DFT results

When NbNi2TeSe2 (P21/m) is calculated with r²SCAN+rVV10, the nearest neighbours (Ni–Se) is 2.36 Å, the nearest neighbours (Ni–Te) is 2.50 Å and the nearest neighbours (Ni–Nb) is 2.58 Å.
When Bi2La6Zn (#189) is calculated with r²SCAN+rVV10, the nearest neighbours (La–Zn) is 3.09 Å and the nearest neighbours (La–Bi) is 3.41 Å.
When C13H13N3O5 (#2) is calculated with r²SCAN+rVV10, the nearest neighbours (H–O) is 0.97 Å, the nearest neighbours (C–H) is 1.08 Å, the nearest neighbours (O–N) is 1.23 Å, the nearest neighbours (N–N) is 1.27 Å, the nearest neighbours (C–O) is 1.33 Å and the nearest neighbours (C–N) is 1.39 Å.
We ran r²SCAN+rVV10 on Sc3Se2Te2 (#12) and found that its nearest neighbours (Sc–Se) is 2.65 Å and its nearest neighbours (Sc–Te) is 2.92 Å.
When BaIn5Ni2 (#71) is calculated with r2SCAN meta-GGA, the nearest neighbours (Ni–In) is 2.49 Å and the nearest neighbours (Ba–In) is 3.65 Å.
When TlRu2(P2O7)2 (P-1) is calculated with r2SCAN meta-GGA, the nearest neighbours (P–O) is 1.49 Å, the nearest neighbours (Ru–O) is 1.96 Å and the nearest neighbours (Tl–O) is 2.63 Å.
When Br8KRb4Tl3 (#166) is calculated with r²SCAN+rVV10, the nearest neighbours (K–Br) is 3.30 Å, the nearest neighbours (Tl–Br) is 3.33 Å and the nearest neighbours (Rb–Br) is 3.39 Å.
We ran r2SCAN meta-GGA on C3HfTi5 (#12) and found that its nearest neighbours (Ti–C) is 2.10 Å and its nearest neighbours (Hf–C) is 2.19 Å.
When C7H6AgF3N4O3S (#4) is calculated with r²SCAN+rVV10, the nearest neighbours (N–H) is 1.02 Å, the nearest neighbours (C–H) is 1.08 Å, the nearest neighbours (C–N) is 1.33 Å, the nearest neighbours (C–F) is 1.34 Å, the nearest neighbours (C–C) is 1.39 Å and the nearest neighbours (O–S) is 1.45 Å.
We ran r2SCAN meta-GGA on MoZn3 (#221) and found that its nearest neighbours (Mo–Zn) is 2.70 Å.
We ran r2SCAN meta-GGA on Ac2NpO6 (#58) and found that its nearest neighbours (Np–O) is 2.01 Å and its nearest neighbours (Ac–O) is 2.45 Å.
When AuBaS3Y (#63) is calculated with r2SCAN meta-GGA, the nearest neighbours (Au–S) is 2.46 Å, the nearest neighbours (Y–S) is 2.78 Å and the nearest neighbours (Ba–S) is 3.11 Å.
When F7PbV (#2) is calculated with r²SCAN+rVV10, the nearest neighbours (V–F) is 1.76 Å and the nearest neighbours (Pb–F) is 2.29 Å.
When Ca2NiCoN2 (P42/mnm) is calculated with r2SCAN meta-GGA, the nearest neighbours (Co–N) is 1.75 Å, the nearest neighbours (Ni–N) is 1.79 Å and the nearest neighbours (Ca–N) is 2.50 Å.
We ran r2SCAN meta-GGA on ScNbSn (P4/nmm) and found that its nearest neighbours (Nb–Nb) is 2.89 Å, its nearest neighbours (Nb–Sn) is 2.93 Å and its nearest neighbours (Sc–Sn) is 2.95 Å.
When Nb3Ta3Ti (#11) is calculated with r2SCAN meta-GGA, the nearest neighbours (Nb–Nb) is 2.80 Å, the nearest neighbours (Ta–Nb) is 2.82 Å, the nearest neighbours (Ta–Ta) is 2.82 Å and the nearest neighbours (Ti–Nb) is 2.83 Å.